## free pair of neutral arsenic and tantalum atoms, lowest state found, referenced to the free atoms
scalar-relativistic Hartree-Fock results
remark: not checked against measurements
interaction energy ΔE_int at 0.35 Å: 8312.7 eV
interaction energy ΔE_int at 0.4 Å: 5634.8 eV
interaction energy ΔE_int at 0.45 Å: 3958.9 eV
interaction energy ΔE_int at 0.5 Å: 2850.1 eV
interaction energy ΔE_int at 0.6 Å: 1507.2 eV
interaction energy ΔE_int at 0.7 Å: 828.0 eV

## clean NiSi(010) slab (Miller indices referred to the Pnma cell with b shortest), O atom (bonded to 2 Si of the surface) of reacted N2O (split into N2 (on Ni) and O (on Si)), surface coverage 0.89 nm⁻²
r²SCAN+rVV10 results
remark: the thin slab distorts; the surface is metastable, as it has a lower form; other products may be lower
length of the O-Si bond to the substrate: 1.70 Å
vertical distance above the highest heavy atom of the adsorbate-free surface: 1.0 Å

## cyclo-CH2CH2CH2CH2CH2 adsorption structure on Mo(321)
detailed balance with unit sticking on rev-vdW-DF2 results
remark: this method missed its lab check on binding energies
log₁₀ of the desorption rate coefficient in s⁻¹ at 200 °C: 10.2
log₁₀ of the desorption rate coefficient in s⁻¹ at 300 °C: 11.3
log₁₀ of the desorption rate coefficient in s⁻¹ at 400 °C: 12.1

## ZrSiO4 in I41/amd, H on O's site, with the pure elements as reservoirs
hybrid DFT (HSE06) results
remark: not checked against measurements
formation energy with the Fermi level at midgap: 4.38 eV
q minimizing the formation energy E_f(q) at E_F = E_g/2 above the VBM: 1 e
formation energy at the VBM for charge state +1: 1.16 eV
formation energy at the VBM for charge state -1: 11.99 eV

## monoclinic HfO2 in P21/c, Cd on Hf's site, net spin 0 μB at charge 0 and 1 μB at charge -1
hybrid DFT (HSE06) results
remark: one charge is never the lowest (negative U)
(0/-1) charge transition level above the VBM: 1.52 eV
(0/-1) charge transition level below the CBM: 4.20 eV

## heterostructure of monolayer SnSe2 on polar monolayer CuInP2Se6, √3×√3 on 1×1 cells, rotated by 30°, the polar layer strained to fit, as the polar layer's dipole switches from away from SnSe2 to toward it
HSE06-D3(BJ) on r²SCAN+rVV10 geometries results
remark: not checked against measurements
electrostatic potential step change, top minus bottom vacuum: 0.699 V

## β-Si3N4(0001) bearing 6.0 NH2 groups and 6.0 NH groups per nm², reaction N-H* + SiMe3(NEt2) → N-SiMe3* + HNEt2 (first ligand exchange), 1.50 nm² surface cell
ωB97M-V//r²SCAN+rVV10 with a CCSD(T) cluster correction results
remark: not checked against measurements
E_ads of the unreacted molecule (negative = bound): -0.68 eV
reaction energy from separated reactants to separated products: -0.45 eV

## the aqueous conversion of [Mg(NH3)(OH)(H2O)4]⁺ (octahedral, singlet) to [Mg(NH3)(OH)(H2O)2]⁺ (tetrahedral, singlet), balanced by liquid water
ωB97M-V/SMD//B3LYP-D4 with no outer waters results
remark: not checked against measurements
ΔG° at 25 °C: 18.5 kJ/mol